First-principles data

With r2SCAN+U, we obtain for monoclinic Sr15AgCu8O24 (C2, no. 5) an E_f of -2.2 eV atom⁻¹.
Calculations on LiSbO2 (C2/c) with r2SCAN+D4 yield an E_f of -1.7 eV atom⁻¹.
Calculations on monoclinic Y6AgS4 (C2/m, no. 12) with r2SCAN yield an E_f of -1.7 eV atom⁻¹.
With r2SCAN, we obtain for triclinic FeHf14ZrO32 (P1, no. 1) an E_f of -3.6 eV atom⁻¹.
Calculations on monoclinic GeSbSe (C2/m, no. 12) with r2SCAN+D4 yield an E_f of -0.1 eV atom⁻¹.
With r2SCAN+U, we obtain for triclinic Zr9VO20 (P1, no. 1) an E_f of -3.7 eV atom⁻¹.
Calculations on orthorhombic Ti4CuO2 (Cmcm, no. 63) with r2SCAN yield an E_f of -1.7 eV atom⁻¹.
With r2SCAN+rVV10, we obtain for orthorhombic KCuZrS3 (Cmcm, no. 63) an E_f of -1.5 eV atom⁻¹.
As measured, CrB2 (P6/mmm) has a formation enthalpy of -125.4 kJ/mol (298 K). Calculations on AlB2-type chromium diboride (P6/mmm, no. 191) with r2SCAN yield an E_f of -0.4 eV atom⁻¹.
With r2SCAN+rVV10, we obtain for rhombohedral magnesium tin nitride (R-3m, no. 166) an E_f of -0.5 eV atom⁻¹.
Calculations on orthorhombic Rh2Ga (Pnma, no. 62) with r2SCAN yield an E_f of -0.5 eV atom⁻¹.
When Sc2O3 (C-type (bcc), Ia-3) is measured, the formation enthalpy is -1909 kJ/mol, or -3.957 eV/atom (298.15 K). With r2SCAN, we obtain for cubic scandium(III) oxide (NSP calculation) an E_f of -3.9 eV atom⁻¹.
With BEEF-vdW, we obtain for Gd3Ga5O12 (Ia-3d) an E_f of -2.5 eV atom⁻¹.
With r2SCAN, we obtain for monoclinic Hf2Zr2O (C2/m, no. 12) an E_f of -1.2 eV atom⁻¹.
Calculations on trigonal rubidium hexafluorogermanate with r2SCAN yield an E_f of -3.0 eV atom⁻¹.
Calculations on kagome iron monogermanide with r2SCAN yield an E_f of 0.0 eV atom⁻¹.